Calculated properties

compound, symmetry, method, result
Pd8In2P, "Immm, orthorhombic", r²SCAN, Pd 4d projected DOS at the Fermi level (states/eV per Pd atom) 0.27; In 5s projected DOS at the Fermi level (states/eV per In atom) 0.079; In 5p projected DOS at the Fermi level (states/eV per In atom) 0.37; P 3p projected DOS at the Fermi level (states/eV per P atom) 0.49
CaRhO3, "P2_1/m, monoclinic", r²SCAN, Ca 3d projected DOS at the Fermi level (states/eV per Ca atom) 0.016; Rh 4d projected DOS at the Fermi level (states/eV per Rh atom) 0.54; O 2p projected DOS at the Fermi level (states/eV per O atom) 0.14
Zr2Co3Ga, "P6_3/mmc, hexagonal", r²SCAN, Zr 4d projected DOS at the Fermi level (states/eV per Zr atom) 0.54; Co 3d projected DOS at the Fermi level (states/eV per Co atom) 0.46; Ga 4s projected DOS at the Fermi level (states/eV per Ga atom) 0.008; Ga 4p projected DOS at the Fermi level (states/eV per Ga atom) 0.18
Fe5Ni6Ga, "Immm, orthorhombic", r²SCAN, Fe 3d projected DOS at the Fermi level (states/eV per Fe atom) 0.64; Ni 3d projected DOS at the Fermi level (states/eV per Ni atom) 0.36; Ga 4s projected DOS at the Fermi level (states/eV per Ga atom) 0.055; Ga 4p projected DOS at the Fermi level (states/eV per Ga atom) 0.25
Ag6GeO4(SeO4), "I4_1/amd, tetragonal", r²SCAN, Ag 4d projected DOS at the Fermi level (states/eV per Ag atom) 0.034; Ge 4s projected DOS at the Fermi level (states/eV per Ge atom) 0.003; Ge 4p projected DOS at the Fermi level (states/eV per Ge atom) 0.00; Se 4p projected DOS at the Fermi level (states/eV per Se atom) 0.00; O 2p projected DOS at the Fermi level (states/eV per O atom) 0.023
RhNb3S6, "P6_322, hexagonal", r²SCAN, Rh 4d projected DOS at the Fermi level (states/eV per Rh atom) 0.68; Nb 4d projected DOS at the Fermi level (states/eV per Nb atom) 0.45; S 3p projected DOS at the Fermi level (states/eV per S atom) 0.12
W3Cr4, "I4/mmm, tetragonal", r²SCAN, W 5d projected DOS at the Fermi level (states/eV per W atom) 0.18; Cr 3d projected DOS at the Fermi level (states/eV per Cr atom) 0.19
CaAu3In2, "P6/mmm, hexagonal", r²SCAN, Ca 3d projected DOS at the Fermi level (states/eV per Ca atom) 0.46; Au 5d projected DOS at the Fermi level (states/eV per Au atom) 0.070; In 5s projected DOS at the Fermi level (states/eV per In atom) 0.063; In 5p projected DOS at the Fermi level (states/eV per In atom) 0.35
YRhGe3, "Pmn2_1, orthorhombic", r²SCAN, Y 4d projected DOS at the Fermi level (states/eV per Y atom) 0.26; Rh 4d projected DOS at the Fermi level (states/eV per Rh atom) 0.23; Ge 4s projected DOS at the Fermi level (states/eV per Ge atom) 0.028; Ge 4p projected DOS at the Fermi level (states/eV per Ge atom) 0.20
Mg5Pt6Cu, "Immm, orthorhombic", r²SCAN, Pt 5d projected DOS at the Fermi level (states/eV per Pt atom) 0.21; Cu 3d projected DOS at the Fermi level (states/eV per Cu atom) 0.17
Ba2NiAgZn6, Fm-3m, r²SCAN, Ba 5d projected DOS at the Fermi level (states/eV per Ba atom) 1.67; Ni 3d projected DOS at the Fermi level (states/eV per Ni atom) 0.49; Ag 4d projected DOS at the Fermi level (states/eV per Ag atom) 0.060; Zn 3d projected DOS at the Fermi level (states/eV per Zn atom) 0.008
NbCu, "Cmcm, orthorhombic", r²SCAN, Nb 4d projected DOS at the Fermi level (states/eV per Nb atom) 0.90; Cu 3d projected DOS at the Fermi level (states/eV per Cu atom) 0.11
Y5Ga2Sb, "I4/mcm, tetragonal", r²SCAN, Y 4d projected DOS at the Fermi level (states/eV per Y atom) 0.92; Ga 4s projected DOS at the Fermi level (states/eV per Ga atom) 0.025; Ga 4p projected DOS at the Fermi level (states/eV per Ga atom) 0.31; Sb 5s projected DOS at the Fermi level (states/eV per Sb atom) 0.012; Sb 5p projected DOS at the Fermi level (states/eV per Sb atom) 0.069
Hf4ZnInC2, P-6m2, r²SCAN, Hf 5d projected DOS at the Fermi level (states/eV per Hf atom) 0.61; Zn 3d projected DOS at the Fermi level (states/eV per Zn atom) 0.016; In 5s projected DOS at the Fermi level (states/eV per In atom) 0.028; In 5p projected DOS at the Fermi level (states/eV per In atom) 0.17; C 2p projected DOS at the Fermi level (states/eV per C atom) 0.086
Y2CoCdC, "P4/mmm, tetragonal", r²SCAN, Y 4d projected DOS at the Fermi level (states/eV per Y atom) 0.59; Co 3d projected DOS at the Fermi level (states/eV per Co atom) 0.49; Cd 4d projected DOS at the Fermi level (states/eV per Cd atom) 0.013; C 2p projected DOS at the Fermi level (states/eV per C atom) 0.17
MgVCoRu, "F-43m, cubic", r²SCAN, V 3d projected DOS at the Fermi level (states/eV per V atom) 0.26; Co 3d projected DOS at the Fermi level (states/eV per Co atom) 0.22; Ru 4d projected DOS at the Fermi level (states/eV per Ru atom) 0.13
Ca3Pd2Si2, Pbcm, r²SCAN, Ca 3d projected DOS at the Fermi level (states/eV per Ca atom) 0.21; Pd 4d projected DOS at the Fermi level (states/eV per Pd atom) 0.18; Si 3p projected DOS at the Fermi level (states/eV per Si atom) 0.42
V4Ir5Al, "P4/mmm, tetragonal", r²SCAN, V 3d projected DOS at the Fermi level (states/eV per V atom) 0.99; Ir 5d projected DOS at the Fermi level (states/eV per Ir atom) 0.32; Al 3p projected DOS at the Fermi level (states/eV per Al atom) 0.083
Sc3PdGa, "Cmcm, orthorhombic", r²SCAN, Sc 3d projected DOS at the Fermi level (states/eV per Sc atom) 0.56; Pd 4d projected DOS at the Fermi level (states/eV per Pd atom) 0.27; Ga 4s projected DOS at the Fermi level (states/eV per Ga atom) 0.016; Ga 4p projected DOS at the Fermi level (states/eV per Ga atom) 0.40
Sc2Co3Zn, "P6_3/mmc, hexagonal", r²SCAN, Sc 3d projected DOS at the Fermi level (states/eV per Sc atom) 0.61; Co 3d projected DOS at the Fermi level (states/eV per Co atom) 0.42; Zn 3d projected DOS at the Fermi level (states/eV per Zn atom) 0.012
Mn2TiGa, "Fm-3m, cubic", r²SCAN, Mn 3d projected DOS at the Fermi level (states/eV per Mn atom) 0.71; Ti 3d projected DOS at the Fermi level (states/eV per Ti atom) 0.66; Ga 4s projected DOS at the Fermi level (states/eV per Ga atom) 0.033; Ga 4p projected DOS at the Fermi level (states/eV per Ga atom) 0.33
Mo3Al2GeSi3, C2, r²SCAN, Mo 4d projected DOS at the Fermi level (states/eV per Mo atom) 1.25; Al 3p projected DOS at the Fermi level (states/eV per Al atom) 0.13; Ge 4s projected DOS at the Fermi level (states/eV per Ge atom) 0.019; Ge 4p projected DOS at the Fermi level (states/eV per Ge atom) 0.13; Si 3p projected DOS at the Fermi level (states/eV per Si atom) 0.098
Mg4Sn5, "I4/mmm, tetragonal", r²SCAN, Sn 5s projected DOS at the Fermi level (states/eV per Sn atom) 0.094; Sn 5p projected DOS at the Fermi level (states/eV per Sn atom) 0.51
Ca3GaAl3, "C2/m, monoclinic", r²SCAN, Ca 3d projected DOS at the Fermi level (states/eV per Ca atom) 0.41; Ga 4s projected DOS at the Fermi level (states/eV per Ga atom) 0.019; Ga 4p projected DOS at the Fermi level (states/eV per Ga atom) 0.29; Al 3p projected DOS at the Fermi level (states/eV per Al atom) 0.59
LaYGe3, Cmcm, r²SCAN, La 5d projected DOS at the Fermi level (states/eV per La atom) 0.68; La 4f projected DOS at the Fermi level (states/eV per La atom) 0.14; Y 4d projected DOS at the Fermi level (states/eV per Y atom) 0.97; Ge 4s projected DOS at the Fermi level (states/eV per Ge atom) 0.048; Ge 4p projected DOS at the Fermi level (states/eV per Ge atom) 0.32
La2TiRh4Sb3, "P-4m2, tetragonal", r²SCAN, La 5d projected DOS at the Fermi level (states/eV per La atom) 0.70; La 4f projected DOS at the Fermi level (states/eV per La atom) 0.095; Ti 3d projected DOS at the Fermi level (states/eV per Ti atom) 1.11; Rh 4d projected DOS at the Fermi level (states/eV per Rh atom) 0.50; Sb 5s projected DOS at the Fermi level (states/eV per Sb atom) 0.021; Sb 5p projected DOS at the Fermi level (states/eV per Sb atom) 0.32
La4CeTh3N8, "R-3m, rhombohedral", r²SCAN, N 2p projected DOS at the Fermi level (states/eV per N atom) 0.051
Sc7Al, Fm-3m, r²SCAN, Sc 3d projected DOS at the Fermi level (states/eV per Sc atom) 0.84; Al 3p projected DOS at the Fermi level (states/eV per Al atom) 0.16
Hf2TaNi, "P4/mmm, tetragonal", r²SCAN, Hf 5d projected DOS at the Fermi level (states/eV per Hf atom) 0.69; Ta 5d projected DOS at the Fermi level (states/eV per Ta atom) 0.51; Ni 3d projected DOS at the Fermi level (states/eV per Ni atom) 0.31
V4Mo2C3As3, "C2/c, monoclinic", r²SCAN, V 3d projected DOS at the Fermi level (states/eV per V atom) 1.04; Mo 4d projected DOS at the Fermi level (states/eV per Mo atom) 0.70; C 2p projected DOS at the Fermi level (states/eV per C atom) 0.069; As 4s projected DOS at the Fermi level (states/eV per As atom) 0.016; As 4p projected DOS at the Fermi level (states/eV per As atom) 0.17
Nb2V3Ge, R-3m, r²SCAN, Nb 4d projected DOS at the Fermi level (states/eV per Nb atom) 0.68; V 3d projected DOS at the Fermi level (states/eV per V atom) 1.05; Ge 4s projected DOS at the Fermi level (states/eV per Ge atom) 0.060; Ge 4p projected DOS at the Fermi level (states/eV per Ge atom) 0.12
ordered Ta1.5Nb1.5Ru, "Immm, orthorhombic", r²SCAN, Ta 5d projected DOS at the Fermi level (states/eV per Ta atom) 0.35; Nb 4d projected DOS at the Fermi level (states/eV per Nb atom) 0.37; Ru 4d projected DOS at the Fermi level (states/eV per Ru atom) 0.35